{"formula": "monoclinic La6AgN3", "sg": "P21/m", "xc": "r²SCAN+rVV10", "field gradient Vzz (Ag) [×10²¹ V/m²]": -6.72, "field gradient's asymmetry (Ag)": 0.85}
{"formula": "monoclinic Sc4Ag3In2", "sg": "C2/m", "xc": "r²SCAN", "field gradient Vzz (In) [×10²¹ V/m²]": -8.16, "field gradient's asymmetry (In)": 0.71, "quadrupole coupling size (In) [MHz]": 152, "highest NQR line (In) [MHz]": 24.3}
{"formula": "tetragonal CrMn2Zn", "sg": "P4/mmm", "xc": "r²SCAN", "field gradient Vzz (Cr) [×10²¹ V/m²]": -1.04, "field gradient's asymmetry (Cr)": 0.00, "quadrupole coupling size (Cr) [MHz]": 3.79, "highest NQR line (Cr) [MHz]": 1.89, "field gradient Vzz (Mn) [×10²¹ V/m²]": -0.80, "field gradient's asymmetry (Mn)": 0.00}
{"formula": "tetragonal Hf2Rh", "sg": "I4/mmm", "xc": "r²SCAN", "field gradient Vzz (Hf) [×10²¹ V/m²]": 8.05, "field gradient's asymmetry (Hf)": 0.00, "quadrupole coupling size (Hf) [MHz]": 656, "highest NQR line (Hf) [MHz]": 140, "field gradient Vzz (Rh) [×10²¹ V/m²]": -1.57, "field gradient's asymmetry (Rh)": 0.00}
{"formula": "rhombohedral Cs2SrTa6Cl18", "sg": "R-3", "xc": "r²SCAN+rVV10", "field gradient Vzz (Cs) [×10²¹ V/m²]": 2.82, "field gradient's asymmetry (Cs)": 0.00, "quadrupole coupling size (Cs) [MHz]": 0.234, "highest NQR line (Cs) [MHz]": 0.050, "field gradient Vzz (Sr) [×10²¹ V/m²]": -0.85, "field gradient's asymmetry (Sr)": 0.00}
{"formula": "rhombohedral Ni3Ga2Al2", "sg": "R-3m", "xc": "r²SCAN", "field gradient Vzz (Ga) [×10²¹ V/m²]": -5.13, "field gradient's asymmetry (Ga)": 0.00, "quadrupole coupling size (Ga) [MHz]": 21.2, "highest NQR line (Ga) [MHz]": 10.6, "field gradient Vzz (Al) [×10²¹ V/m²]": 1.89, "field gradient's asymmetry (Al)": 0.00}
{"formula": "Nb6ZnSn", "sg": "Cmmm", "xc": "r²SCAN", "field gradient Vzz (Zn) [×10²¹ V/m²]": 2.79, "field gradient's asymmetry (Zn)": 0.70, "quadrupole coupling size (Zn) [MHz]": 8.23, "highest NQR line (Zn) [MHz]": 2.29, "field gradient Vzz (Sn) [×10²¹ V/m²]": -4.04, "field gradient's asymmetry (Sn)": 0.42}
{"formula": "monoclinic C14H14AgClN4O6", "sg": "C2/c", "xc": "r²SCAN+rVV10", "field gradient Vzz (Ag) [×10²¹ V/m²]": -20.5, "field gradient's asymmetry (Ag)": 0.35, "field gradient Vzz (Cl) [×10²¹ V/m²]": -0.20, "field gradient's asymmetry (Cl)": 0.32, "quadrupole coupling size (Cl) [MHz]": 0.396, "highest NQR line (Cl) [MHz]": 0.201}
{"formula": "Ag2TiF7", "sg": "C2/c", "xc": "r²SCAN", "field gradient Vzz (Ag) [×10²¹ V/m²]": 6.92, "field gradient's asymmetry (Ag)": 0.32, "field gradient Vzz (Ti) [×10²¹ V/m²]": -5.48, "field gradient's asymmetry (Ti)": 0.32, "quadrupole coupling size (Ti) [MHz]": 32.7, "highest NQR line (Ti) [MHz]": 6.93}
{"formula": "NaCa2NpO6", "sg": "R3", "xc": "r²SCAN", "field gradient Vzz (Na) [×10²¹ V/m²]": 0.51, "field gradient's asymmetry (Na)": 0.00, "quadrupole coupling size (Na) [MHz]": 1.27, "highest NQR line (Na) [MHz]": 0.637, "field gradient Vzz (Np) [×10²¹ V/m²]": 10.9, "field gradient's asymmetry (Np)": 0.00}
{"formula": "rhombohedral Pb3(AsO4)Br3", "sg": "R3m", "xc": "r²SCAN+rVV10", "field gradient Vzz (Pb) [×10²¹ V/m²]": -14.8, "field gradient's asymmetry (Pb)": 0.46, "field gradient Vzz (As) [×10²¹ V/m²]": 6.69, "field gradient's asymmetry (As)": 0.00, "quadrupole coupling size (As) [MHz]": 50.3, "highest NQR line (As) [MHz]": 25.2}
{"formula": "rhombohedral Ca3YNi8", "sg": "R3m", "xc": "r²SCAN", "field gradient Vzz (Y) [×10²¹ V/m²]": 0.20, "field gradient's asymmetry (Y)": 0.00}
{"formula": "orthorhombic LaYCo2O6", "sg": "Pmc21", "xc": "r²SCAN+U", "field gradient Vzz (La) [×10²¹ V/m²]": -10.9, "field gradient's asymmetry (La)": 0.96, "quadrupole coupling size (La) [MHz]": 54.5, "highest NQR line (La) [MHz]": 10.5, "field gradient Vzz (Y) [×10²¹ V/m²]": -6.09, "field gradient's asymmetry (Y)": 0.50}
{"formula": "orthorhombic BaCuInS3", "sg": "Cmcm", "xc": "r²SCAN", "field gradient Vzz (Ba) [×10²¹ V/m²]": -3.52, "field gradient's asymmetry (Ba)": 0.52, "quadrupole coupling size (Ba) [MHz]": 20.1, "highest NQR line (Ba) [MHz]": 10.5, "field gradient Vzz (Cu) [×10²¹ V/m²]": -1.90, "field gradient's asymmetry (Cu)": 0.54}
{"formula": "trigonal ordered Hf1.5Zr0.5CSe", "sg": "P3m1", "xc": "r²SCAN", "field gradient Vzz (Zr) [×10²¹ V/m²]": 1.79, "field gradient's asymmetry (Zr)": 0.00, "quadrupole coupling size (Zr) [MHz]": 7.64, "highest NQR line (Zr) [MHz]": 2.29}
{"formula": "Y2Zn5Al3", "sg": "P-4m2", "xc": "r²SCAN", "field gradient Vzz (Y) [×10²¹ V/m²]": 4.17, "field gradient's asymmetry (Y)": 0.06}
{"formula": "trigonal ZrAgB", "sg": "P-3m1", "xc": "r²SCAN", "field gradient Vzz (B) [×10²¹ V/m²]": -0.17, "field gradient's asymmetry (B)": 0.00, "quadrupole coupling size (B) [MHz]": 0.163, "highest NQR line (B) [MHz]": 0.081}
{"formula": "monoclinic HfSnSi2O7", "sg": "C2", "xc": "r²SCAN", "field gradient Vzz (Si) [×10²¹ V/m²]": 1.82, "field gradient's asymmetry (Si)": 0.50}
{"formula": "hexagonal barium telluride", "sg": "P63/mmc", "xc": "r²SCAN+rVV10", "field gradient Vzz (Ba) [×10²¹ V/m²]": -1.16, "field gradient's asymmetry (Ba)": 0.00, "quadrupole coupling size (Ba) [MHz]": 6.61, "highest NQR line (Ba) [MHz]": 3.30, "field gradient Vzz (Te) [×10²¹ V/m²]": 2.76, "field gradient's asymmetry (Te)": 0.00}
{"formula": "monoclinic ordered GdI0.5Cl2.5", "sg": "Pm", "xc": "r²SCAN+rVV10", "field gradient Vzz (I) [×10²¹ V/m²]": -15.4, "field gradient's asymmetry (I)": 0.76, "quadrupole coupling size (I) [MHz]": 257, "highest NQR line (I) [MHz]": 70.6}
{"formula": "monoclinic K2CeNp2S6", "sg": "C2/m", "xc": "r²SCAN+rVV10", "field gradient Vzz (K) [×10²¹ V/m²]": -1.42, "field gradient's asymmetry (K)": 0.00, "quadrupole coupling size (K) [MHz]": 2.07, "highest NQR line (K) [MHz]": 1.03}
{"formula": "cubic Rb3SbSe3", "sg": "P213", "xc": "r²SCAN+rVV10", "field gradient Vzz (Sb) [×10²¹ V/m²]": -23.6, "field gradient's asymmetry (Sb)": 0.00, "quadrupole coupling size (Sb) [MHz]": 310, "highest NQR line (Sb) [MHz]": 93.1, "field gradient Vzz (Se) [×10²¹ V/m²]": 34.3, "field gradient's asymmetry (Se)": 0.10}
{"formula": "orthorhombic NiMnO2(OH)", "sg": "Cmc21", "xc": "r²SCAN+U", "field gradient Vzz (Ni) [×10²¹ V/m²]": -3.09, "field gradient's asymmetry (Ni)": 0.06, "quadrupole coupling size (Ni) [MHz]": 12.1, "highest NQR line (Ni) [MHz]": 6.05, "field gradient Vzz (Mn) [×10²¹ V/m²]": -2.60, "field gradient's asymmetry (Mn)": 0.30}
{"formula": "triclinic C14H9Cl2N", "sg": "P-1", "xc": "r²SCAN+rVV10", "field gradient Vzz (N) [×10²¹ V/m²]": -9.32, "field gradient's asymmetry (N)": 0.09, "quadrupole coupling size (N) [MHz]": 4.61, "highest NQR line (N) [MHz]": 3.56}